[r2SCAN-D4//ωB97X-D3(BJ)] the gas-phase dissociation GeCl2(NHMe2) → GeCl(NHMe2) + Cl (remark: not checked against measurements): dissociation energy at 0 K = 4.18 eV
[ωB97M-V//ωB97X-D3(BJ)] the gas-phase dissociation Al(C5Me5) → Al + C5Me5 (remark: not checked against measurements): dissociation energy at 0 K = 3.89 eV
[PBE0-D3(BJ)//ωB97X-D3(BJ)] dissociation of CrOF into CrO and F in the gas phase (remark: not checked against measurements): dissociation energy at 0 K = 5.42 eV
[ωB97M-V//ωB97X-D3(BJ)] dissociation of ZrF2Cl2 into ZrFCl2 and F in the gas phase (remark: not checked against measurements): dissociation energy at 0 K = 6.54 eV
[ωB97M-V//ωB97X-D3(BJ)] gas-phase dissociation MgCp(NHMe) → MgCp + NHMe (remark: not checked against measurements): dissociation energy at 0 K = 3.22 eV
[ωB97M-V//ωB97X-D3(BJ)] dissociation of PdO2 into PdO and O in the gas phase (remark: not checked against measurements; a ground state's spin is unsure; spin-contaminated): dissociation energy at 0 K = 2.29 eV
[B2GP-PLYP-D3(BJ)//ωB97X-D3(BJ)] gas-phase dissociation Ti(iPr)Cl3 → TiCl3 + iPr (remark: not checked against measurements): dissociation energy at 0 K = 2.18 eV
[PBE0-D3(BJ)//ωB97X-D3(BJ)] gas-phase dissociation SiCl3(NEt2) → SiCl3 + NEt2 (remark: not checked against measurements): dissociation energy at 0 K = 3.94 eV
[B2GP-PLYP-D3(BJ)//ωB97X-D3(BJ)] dissociation of WO2I2 into WO2I and I in the gas phase (remark: not checked against measurements): dissociation energy at 0 K = 3.52 eV
[r2SCAN-D4//ωB97X-D3(BJ)] gas-phase dissociation IrH(chd) → Ir(chd) + H, chd: 1,3-cyclohexadiene (remark: not checked against measurements): dissociation energy at 0 K = 3.72 eV
[PBE0-D3(BJ)//ωB97X-D3(BJ)] gas-phase dissociation Ga(OMe)2 → Ga(OMe) + OCH3 (remark: not checked against measurements): dissociation energy at 0 K = 1.44 eV
[B2GP-PLYP-D3(BJ)//ωB97X-D3(BJ)] dissociation of C5F12 into CF3CFCF2CF2CF3 and F in the gas phase, parent molecule: perfluoropentane (remark: not checked against measurements): dissociation energy at 0 K = 4.80 eV